Calculated properties

Q: What does r2SCAN, for the best-conducting or the mean polarisation give for Sc3PdC4 [No. 71]?
A: The energy of the first plasmon for the polarisation of highest conductivity or averaged over polarisations is 12.64 eV.

Q: What does r2SCAN+rVV10 give for Na4BaAsP [No. 160]?
A: The E_form is -0.71 eV/atom.

Task: estimate the r2SCAN result for MgVO(PO4)F2 [Aea2].
Answer: density ρ 3.15 g/cc, E_compound − E_competing phases 72 meV atom⁻¹ and cohesive energy Ec 5.36 eV/atom

Task: estimate the r2SCAN+rVV10 result for La3Th5 [No. 229].
Answer: V/N 32.3 A^3/atom

Task: estimate the r2SCAN+rVV10 result for ScInS2 [No. 166].
Answer: density ρ 4.17 g/cc, E_compound − E_competing phases 46 meV atom⁻¹ and cohesive energy Ec 4.77 eV/atom

Task: estimate the the Bethe-Salpeter equation (on r2SCAN's bands) result for Li4ZnO3 [No. 119].
Answer: BSE binding energy of the lowest singlet exciton 0.830 eV, splitting between the lowest singlet and the lowest bright exciton 0.000 meV, first bright exciton's total oscillator strength 3.39 per nm³, oscillator strength of the first bright exciton along its strongest polarization direction 5.1 per nm³ and E(S1) − E(T1) 194.9 meV

Q: What does r2SCAN+rVV10, for the best-conducting or the mean polarisation give for rock-salt ZrN [Fm-3m]?
A: The energy of the first plasmon for the polarisation of highest conductivity or averaged over polarisations is 3.25 eV.

Q: What does PBE give for BeAl2Si2 [I-42d]?
A: The magnetic moment per atom is 0.00 μ_B/atom.